Simulation summary

Q: What does DFT-PBE give for CaMgH4 (I41md) (remark: doubtful: it includes the strain energy of another functional's geometry)?
A: The energy of mixing ΔE_mix (reference states: MgH2 and CaH2, both in space group P42/mnm) is 17.86 meV/atom.